Simulation summary

We ran optB88-vdW//r2SCAN+rVV10 on the reaction WCl5 → WCl4* + Cl* at a full inhibitor layer of (dimethylamino)trimethylsilane (bound by SiMe3(NMe2) → SiC5H14N* + ½ H2; 2.0 per nm²), less one molecule per cell, on bare W(110) slab (1.48 nm² surface unit cell) (remark: not checked against measurements; from a constrained structure, not a true saddle) and found that its transition-state energy relative to the separated reactants is -6.01 eV and its E_TS − E_IS, with the adsorbed state as initial state (IS) is 0.18 eV. When adsorbed MoO on Mo(321) is calculated with RPBE//rev-vdW-DF2 (remark: the same calculation in rev-vdW-DF2 missed its lab check), the formation energy w.r.t. Mo(s) + H2O(g) + H2(g) is -1.15 eV. We ran r2SCAN+rVV10 on Ti(NEtMe)4 adsorbed on hydroxylated α-Al2O3(0001), with 15.3 bridging OH per nm² (molecular adsorption, coverage 0.73 nm⁻²) and found that its Q_Bader(adsorbate), net is 0.01 e and its adsorption-induced vacuum level shift is -0.06 eV. When the band of the torsion of CH3 bonded to C (mixed with the skeletal bend at Hf bonded to three N and O; skeletal bend at N bonded to two C and Hf; one mode per cell) at the reacting site after the step O-H* + Hf(NEtMe)4 → O-Hf(NEtMe)3* + HNEtMe on Si(100)-(2×1) surface made up of H–Si–Si–OH dimers with all OH groups on one side of the row (1.2 nm² supercell) is calculated with r2SCAN+rVV10 (remark: the product may have lower forms), the harmonic wavenumber is 318 cm-1 and the ν̃_harm with H replaced by ²H is 270 cm-1. We ran r2SCAN + T-matrix and Boltzmann transport on Ni on In's site in bixbyite In2O3 (Ia-3) (S6-symmetric In site, charge +1, no free-carrier scattering) (remark: this method missed its lab check on dopants that give free carriers; the defect's scattering is probably a little low; the change in the bonds probably reaches beyond the atoms calculated) and found that its phononic thermal conductivity at 300 K with 1 × 10¹⁷ defects per cubic centimeter is 13.4 W/m-K, its phonon thermal conductivity at 300 K and a defect density of 1 × 10¹⁸ cm⁻³ is 13.4 W/m-K, its lattice thermal conductivity κ_l (300 K, 1e19 defects/cm³) is 13.3 W/m-K, its κ_latt(300 K) at a defect concentration of 1×10²⁰ cm⁻³ is 12.5 W/m-K and its phonon thermal conductivity at 300 K and a defect density of 1 × 10²¹ cm⁻³ is 8.91 W/m-K. We ran DFT-HSE06 on the complex formed by a gallium antisite on the zinc site and a nitrogen-on-oxygen substitution (GaZn–NO) in GaInO4Zn (#10) (S = 1/2 center in charge state +1 on the O site (2 Ga + 2 Zn, d_avg = 2.03 Å), symmetry close to Cs, host with ordered rows of Ga and Zn) and found that its total net spin on gallium atoms is -0.02 electrons, its total net spin on indium atoms is 0.00 electrons, its total net spin on nitrogen atoms is 0.85 electrons, its total net spin on oxygen atoms is 0.16 electrons and its total net spin on zinc atoms is 0.02 electrons. When the third transition state in the aqueous cleavage of the Si-O bond of Si(CH2Cl)(OH)2-OSiH3 (a cluster model of a low-k film or a silane's monolayer) by HF (3 further explicit waters, etchant at 1 mol/L, associative path; at this point: Si-O breaks) is calculated with ωB97M-V/SMD//B3LYP-D4, the Si-O WBO (bond to leaving group) is 0.19, the q_IAO(central Si) is 1.86 e and the partial charge on the leaving oxygen from intrinsic atomic orbital analysis is -0.88 e. When TaTe4 (#124) (r2SCAN-optimized geometry) is calculated with LAK (remark: without dispersion, so weakly bound layers or chains may lie too far apart), the ballistic conductance per unit area across the (001) plane is 0.249 ×10¹⁵ S/m², the ballistic conductance per unit area across the (100) plane is 0.127 ×10¹⁵ S/m², the ballistic conductance per unit area across the (110) plane is 0.125 ×10¹⁵ S/m², the ballistic conductance per unit area across the (101) plane is 0.205 ×10¹⁵ S/m² and the ballistic conductance per unit area across the (111) plane is 0.183 ×10¹⁵ S/m².